According to DFT-HSE06, C<sub>7</sub>H<sub>12</sub>Cl<sub>3</sub>NO<sub>4</sub> in P-1 has a calculated minimum direct band gap of 6.00 eV and a calculated energy gap including spin-orbit interaction of 6.00 eV. According to DFT-HSE06, Th<sub>2</sub>TiN<sub>4</sub> in Cmce has a calculated minimum direct band gap of 1.19 eV, a calculated energy gap including spin-orbit interaction of 1.10 eV and a calculated lowest direct energy gap with spin–orbit effects of 1.10 eV. According to r2SCAN+rVV10, C<sub>10</sub>H<sub>22</sub>N<sub>2</sub>O<sub>4</sub>Zn in C2/c has a calculated minimum direct band gap of 5.43 eV. According to DFT-HSE06, C<sub>18</sub>H<sub>17</sub>NO<sub>3</sub>S in P-1 has a calculated minimum direct band gap of 3.02 eV and a calculated energy gap including spin-orbit interaction of 2.97 eV. At the DFT-HSE06 level, Mn<sub>3</sub>PtS<sub>8</sub> in R-3m shows a calculated minimum direct band gap of 1.24 eV and a calculated energy gap including spin-orbit interaction of 0.99 eV. According to DFT-HSE06, Ni2Fe3V(PO4)6 in R3 has a calculated minimum direct band gap of 2.58 eV. At the r2SCAN+U level, Co<sub>2</sub>FeF<sub>8</sub> in Fmm2 shows a calculated minimum direct band gap of 1.01 eV. At the DFT-HSE06 level, FeAs<sub>2</sub>O<sub>6</sub> in C2/m shows a calculated minimum direct band gap of 2.48 eV.